First-principles data

CuGaCl₄ (P2/m, No. 10), in the CuGaBr₄ lattice / PBEsol+D3(BJ) / computed minimum direct energy gap: 0.544 eV
AgInSTe (I212121), -0.75% uniaxial strain along [010] / PBE+D3 / computed minimum direct energy gap: 0.355 eV
HfPtS₂Se₂ (P2/m, No. 10) / PBE+D3(BJ) / computed minimum direct energy gap: 0.657 eV
SnWO₅ (Pmm2, No. 25), at p = 12 GPa / r²SCAN / computed minimum direct energy gap: 0.789 eV